formula & case & method & remark & total energy relative to the wurtzite structure [meV per formula unit] \\
\hline
BeO with 25% cation-site Mg doping in the layered-hexagonal (h-BN-type) phase, layers held planar & zero pressure, one Be36Mg12O48 SQS & r²SCAN & not checked against measurements & 228.9 \\
rocksalt-structured GaN with 25% of its cation sites taken by Zn and 25% by Ge & zero pressure, one Ga24Zn12Ge12N48 SQS & GGA-PBEsol & the same calculation in r2SCAN+rVV10 missed its lab check & 728.0 \\